Relaxed structures from a DFT study of the gas-phase protolysis Ir(NH2)F5 + NH3 → Ir(NH2)2F4 + HF

They can include metastable forms and fragments. Learned potentials proposed many of the starting structures.

A free molecule (5 F, 2 H, 1 Ir and 1 N atoms, quartet), relaxed in ωB97X-D3(BJ):
9
pbc="F F F"
Ir -0.281 -0.024 0.485
F -1.214 -0.1 2.094
F -1.903 -0.386 -0.386
F -0.572 1.786 0.282
F 1.267 0.328 1.484
F 0.114 -1.824 0.504
N 0.682 0.058 -1.178
H 1.116 -0.763 -1.59
H 0.79 0.925 -1.695

A free molecule (5 F, 2 H, 1 Ir and 1 N atoms, doublet), relaxed in ωB97X-D3(BJ):
9
pbc="F F F"
Ir -0.434 0.235 -0.226
F -1.393 -0.093 1.372
F -1.016 -1.375 -0.906
F 0.062 1.891 0.409
F 0.587 0.53 -1.791
F -1.928 1.038 -1.002
N 1.085 -0.585 0.565
H 1.064 -0.965 1.512
H 1.973 -0.676 0.068

A free molecule (4 F, 4 H, 1 Ir and 2 N atoms, quartet), relaxed in ωB97X-D3(BJ):
11
pbc="F F F"
Ir -0.208 -0.527 -0.137
F -0.934 -1.421 -1.66
F 1.505 -0.999 -0.757
F -0.432 -2.123 0.834
F -1.941 0.097 0.248
N 0.493 0.172 1.502
H 0.831 1.111 1.663
H 0.541 -0.448 2.304
N 0.028 1.105 -1.104
H 0.848 1.264 -1.679
H -0.732 1.768 -1.214

A free molecule (4 F, 4 H, 1 Ir and 2 N atoms, doublet), relaxed in ωB97X-D3(BJ):
11
pbc="F F F"
Ir 0.007 -0.354 -0.332
F -1.149 -1.269 0.87
F -0.926 -0.936 -1.878
F 1.157 0.811 -1.301
F 1.02 -1.91 -0.747
N -1.183 1.101 -0.203
H -2.108 0.975 0.195
H -1.058 1.923 -0.784
N 1.153 -0.08 1.148
H 1.018 -0.6 2.01
H 2.069 0.34 1.022

The products' complex (5 F, 5 H, 1 Ir and 2 N atoms, quartet), relaxed in ωB97X-D3(BJ):
13
pbc="F F F"
Ir 0.073 0.227 -0.454
F -0.558 -1.053 2.924
F -1.682 -0.233 -1.002
F -0.065 1.901 -1.307
F 1.893 0.554 -0.039
F 0.166 -1.429 0.55
N 0.703 -0.664 -2.064
H 1.691 -0.738 -2.292
H 0.068 -1.099 -2.729
N -0.56 1.134 1.152
H -0.257 -1.384 2.079
H -0.695 0.658 2.049
H -0.775 2.127 1.134

The reactants' complex (5 F, 5 H, 1 Ir and 2 N atoms, quartet), relaxed in ωB97X-D3(BJ):
13
pbc="F F F"
Ir 0.48 0.594 -0.034
F -0.761 0.372 1.548
F -0.987 -0.022 -1.158
F -0.132 2.349 -0.193
F 1.915 1.122 1.067
F 0.878 -1.253 0.259
N 1.633 0.734 -1.503
H 2.577 1.085 -1.389
H 1.364 0.435 -2.432
N -1.771 -1.384 0.959
H -2.447 -1.226 1.692
H -1.858 -0.951 0.028
H -0.891 -1.857 1.155

The products' complex (5 F, 5 H, 1 Ir and 2 N atoms, quartet), relaxed in ωB97X-D3(BJ):
13
pbc="F F F"
Ir -0.92 -0.056 -0.006
F -2.083 0.17 1.451
F -2.234 0.757 -1.128
F -0.153 1.689 0.261
F 2.308 1.245 0.087
F -1.625 -1.715 -0.501
N 0.333 -0.274 -1.441
H 0.262 -1.056 -2.083
H 1.128 0.347 -1.574
N 0.288 -0.812 1.283
H 1.269 -1.013 1.128
H 1.449 1.616 0.275
H -0.022 -0.898 2.247

A free molecule (4 F, 4 H, 1 Ir and 2 N atoms, quartet), relaxed in ωB97X-D3(BJ):
11
pbc="F F F"
Ir 0 0 0
F -1.598 -0.977 0.293
F -0.104 -0.371 -1.856
F 1.703 0.797 -0.249
F 0.001 0.553 1.814
N 0.948 -1.646 0.387
H 0.464 -2.508 0.619
H 1.962 -1.704 0.37
N -0.948 1.645 -0.387
H -1.189 2.315 0.337
H -1.238 1.895 -1.328
